When SmCo4B in #191 is calculated with r2SCAN, the electrons per atom (filled shells, Sm 5d) is 2.4, the band centre from the Fermi level (filled shells, Sm 5d) is -2.88 eV, the electrons per atom (filled shells, Co 3d) is 7.8, the band centre from the Fermi level (filled shells, Co 3d) is -2.42 eV, the electrons per atom (filled shells, B 2p) is 2.7 and the band centre from the Fermi level (filled shells, B 2p) is -4.09 eV. When hexagonal GaMoTiC in P-6m2 is calculated with r2SCAN, the electrons per atom (filled shells, Ti 3d) is 2.8, the band centre from the Fermi level (filled shells, Ti 3d) is -2.79 eV, the electrons per atom (filled shells, Mo 4d) is 5.1, the band centre from the Fermi level (filled shells, Mo 4d) is -3.40 eV, the electrons per atom (filled shells, Ga 4s) is 1.2 and the band centre from the Fermi level (filled shells, Ga 4s) is -6.54 eV. When hexagonal SnCuHo<sub>3</sub>S<sub>7</sub> in P6<sub>3</sub> is calculated with r2SCAN, the electrons per atom (filled shells, S 3p) is 4.7 and the band centre from the valence band top (filled shells, S 3p) is -2.71 eV. We ran r2SCAN on ErS in Fm-3m and found that its electrons per atom (filled shells, Er 5d) is 2.3, its electrons per atom (filled shells, S 3p) is 4.6 and its band centre from the Fermi level (filled shells, S 3p) is -5.82 eV. When trigonal Sc<sub>2</sub>Cs<sub>2</sub>TeSe<sub>3</sub> in P3m1 is calculated with r2SCAN+rVV10, the electrons per atom (filled shells, Cs 5p) is 6.0, the band centre from the valence band top (filled shells, Cs 5p) is -9.47 eV, the electrons per atom (filled shells, Sc 3d) is 1.6, the electrons per atom (filled shells, Te 5s) is 1.8, the band centre from the valence band top (filled shells, Te 5s) is -10.55 eV and the electrons per atom (filled shells, Te 5p) is 4.9. We ran r2SCAN on hexagonal Sn<sub>2</sub>In<sub>3</sub>CoLa<sub>3</sub> in P-62m and found that its electrons per atom (filled shells, La 5d) is 2.2, its band centre from the Fermi level (filled shells, La 5d) is -2.07 eV, its electrons per atom (filled shells, La 4f) is 0.1, its band centre from the Fermi level (filled shells, La 4f) is -1.50 eV, its electrons per atom (filled shells, Co 3d) is 7.8 and its band centre from the Fermi level (filled shells, Co 3d) is -1.91 eV. We ran r2SCAN on monoclinic Au<sub>2</sub>PdSr<sub>2</sub> in C2/m and found that its electrons per atom (filled shells, Pd 4d) is 9.7, its band centre from the Fermi level (filled shells, Pd 4d) is -2.40 eV, its electrons per atom (filled shells, Au 5d) is 9.8 and its band centre from the Fermi level (filled shells, Au 5d) is -4.53 eV. When orthorhombic CrFeMgO<sub>4</sub> in Imma is calculated with r2SCAN+U, the electrons per atom (filled shells, Fe 3d) is 5.6, the band centre from the valence band top (filled shells, Fe 3d) is -6.36 eV, the electrons per atom (filled shells, Cr 3d) is 4.1, the band centre from the valence band top (filled shells, Cr 3d) is -2.38 eV, the electrons per atom (filled shells, O 2p) is 5.2 and the band centre from the valence band top (filled shells, O 2p) is -3.61 eV. When NiCuSb2 in P-3m1 is calculated with r2SCAN, the electrons per atom (filled shells, Ni 3d) is 8.9, the band centre from the Fermi level (filled shells, Ni 3d) is -2.31 eV, the electrons per atom (filled shells, Cu 3d) is 9.7, the band centre from the Fermi level (filled shells, Cu 3d) is -3.40 eV, the electrons per atom (filled shells, Sb 5s) is 1.8 and the band centre from the Fermi level (filled shells, Sb 5s) is -9.67 eV. We ran r2SCAN on tetragonal Sn<sub>2</sub>NbTi<sub>5</sub> in I4/mmm and found that its electrons per atom (filled shells, Ti 3d) is 2.9, its band centre from the Fermi level (filled shells, Ti 3d) is -1.21 eV, its electrons per atom (filled shells, Nb 4d) is 4.5, its band centre from the Fermi level (filled shells, Nb 4d) is -1.34 eV, its electrons per atom (filled shells, Sn 5s) is 1.4 and its band centre from the Fermi level (filled shells, Sn 5s) is -8.02 eV. When C14H14CdCl2N2O4 in P-1 is calculated with r2SCAN+rVV10, the electrons per atom (filled shells, C 2p) is 2.7, the band centre from the valence band top (filled shells, C 2p) is -4.95 eV, the electrons per atom (filled shells, O 2p) is 4.7, the band centre from the valence band top (filled shells, O 2p) is -4.03 eV, the electrons per atom (filled shells, Cl 3p) is 5.7 and the band centre from the valence band top (filled shells, Cl 3p) is -2.25 eV. We ran r2SCAN+rVV10 on monoclinic MnAg<sub>5</sub>Cl<sub>12</sub> in C2/m and found that its electrons per atom (filled shells, Ag 4d) is 9.7, its band centre from the Fermi level (filled shells, Ag 4d) is -2.74 eV, its electrons per atom (filled shells, Mn 3d) is 5.1, its band centre from the Fermi level (filled shells, Mn 3d) is -4.13 eV, its electrons per atom (filled shells, Cl 3p) is 5.4 and its band centre from the Fermi level (filled shells, Cl 3p) is -2.85 eV. We ran r2SCAN on orthorhombic CuNi<sub>2</sub>Gd<sub>2</sub> in Immm and found that its electrons per atom (filled shells, Gd 5d) is 2.3, its band centre from the Fermi level (filled shells, Gd 5d) is -2.32 eV, its electrons per atom (filled shells, Gd 4f) is 7.0, its band centre from the Fermi level (filled shells, Gd 4f) is -5.20 eV, its electrons per atom (filled shells, Ni 3d) is 8.9 and its band centre from the Fermi level (filled shells, Ni 3d) is -1.91 eV. We ran r2SCAN on tetragonal ZnNi<sub>12</sub>Sb<sub>3</sub> in P4/mmm and found that its electrons per atom (filled shells, Ni 3d) is 8.9, its band centre from the Fermi level (filled shells, Ni 3d) is -2.04 eV, its electrons per atom (filled shells, Zn 3d) is 10, its band centre from the Fermi level (filled shells, Zn 3d) is -7.35 eV, its electrons per atom (filled shells, Sb 5s) is 1.6 and its band centre from the Fermi level (filled shells, Sb 5s) is -11.10 eV. We ran r2SCAN+rVV10 on monoclinic La<sub>5</sub>AsS<sub>5</sub> in C2/m and found that its electrons per atom (filled shells, La 5d) is 1.9, its electrons per atom (filled shells, La 4f) is 0.2, its band centre from the Fermi level (filled shells, La 4f) is -2.91 eV, its electrons per atom (filled shells, As 4s) is 1.4, its band centre from the Fermi level (filled shells, As 4s) is -10.65 eV and its electrons per atom (filled shells, As 4p) is 3.7. We ran r2SCAN on Ba2Ir2InSn3 in Cm and found that its electrons per atom (filled shells, In 5p) is 2.3, its band centre from the Fermi level (filled shells, In 5p) is -2.76 eV, its electrons per atom (filled shells, Sn 5s) is 1.5, its band centre from the Fermi level (filled shells, Sn 5s) is -7.42 eV, its electrons per atom (filled shells, Sn 5p) is 2.9 and its band centre from the Fermi level (filled shells, Sn 5p) is -2.88 eV. When tetragonal AgPdBaSb<sub>2</sub> in I-4m2 is calculated with r2SCAN+rVV10, the electrons per atom (filled shells, Ba 5p) is 6.0, the band centre from the Fermi level (filled shells, Ba 5p) is -13.74 eV, the electrons per atom (filled shells, Pd 4d) is 9.5, the band centre from the Fermi level (filled shells, Pd 4d) is -2.83 eV, the electrons per atom (filled shells, Ag 4d) is 9.8 and the band centre from the Fermi level (filled shells, Ag 4d) is -5.31 eV. When CuZnTe2 in R3m is calculated with r2SCAN+rVV10, the electrons per atom (filled shells, Te 5p) is 4.8 and the band centre from the Fermi level (filled shells, Te 5p) is -2.55 eV. When PdAsO4 in Pnc2 is calculated with r2SCAN, the electrons per atom (filled shells, Pd 4d) is 8.1, the band centre from the valence band top (filled shells, Pd 4d) is -3.77 eV, the electrons per atom (filled shells, As 4s) is 0.7, the band centre from the valence band top (filled shells, As 4s) is -11.26 eV, the electrons per atom (filled shells, As 4p) is 1.2 and the band centre from the valence band top (filled shells, As 4p) is -7.40 eV. We ran r2SCAN on tetragonal Au<sub>12</sub>Pd<sub>3</sub>Mn in P4/mmm and found that its electrons per atom (filled shells, Mn 3d) is 5.4, its band centre from the Fermi level (filled shells, Mn 3d) is -3.75 eV, its electrons per atom (filled shells, Pd 4d) is 9.5, its band centre from the Fermi level (filled shells, Pd 4d) is -2.03 eV, its electrons per atom (filled shells, Au 5d) is 9.7 and its band centre from the Fermi level (filled shells, Au 5d) is -4.28 eV. We ran r2SCAN+U on monoclinic CeB<sub>4</sub>O<sub>8</sub>H<sub>2</sub>Cl in Cc and found that its electrons per atom (filled shells, Ce 5d) is 1.1, its band centre from the valence band top (filled shells, Ce 5d) is -4.66 eV, its electrons per atom (filled shells, Ce 4f) is 1.1, its band centre from the valence band top (filled shells, Ce 4f) is -0.15 eV, its electrons per atom (filled shells, H 1s) is 0.4 and its band centre from the valence band top (filled shells, H 1s) is -7.99 eV. When orthorhombic Al<sub>5</sub>Y<sub>3</sub> in Pnma is calculated with r2SCAN, the electrons per atom (filled shells, Y 4d) is 2.2, the band centre from the Fermi level (filled shells, Y 4d) is -1.66 eV, the electrons per atom (filled shells, Al 3p) is 2.2 and the band centre from the Fermi level (filled shells, Al 3p) is -2.48 eV. We ran r2SCAN on tetragonal Al<sub>4</sub>Ni<sub>3</sub>Co in P4/mmm and found that its electrons per atom (filled shells, Co 3d) is 8.1, its band centre from the Fermi level (filled shells, Co 3d) is -1.92 eV, its electrons per atom (filled shells, Ni 3d) is 9.0, its band centre from the Fermi level (filled shells, Ni 3d) is -2.41 eV, its electrons per atom (filled shells, Al 3p) is 2.4 and its band centre from the Fermi level (filled shells, Al 3p) is -4.51 eV. We ran r2SCAN+rVV10 on cubic CsPbBr3 in Pm-3m and found that its electrons per atom (filled shells, Cs 5p) is 6.0, its band centre from the valence band top (filled shells, Cs 5p) is -8.52 eV, its electrons per atom (filled shells, Pb 6s) is 1.9, its band centre from the valence band top (filled shells, Pb 6s) is -7.30 eV, its electrons per atom (filled shells, Pb 6p) is 1.5 and its electrons per atom (filled shells, Br 4p) is 5.5.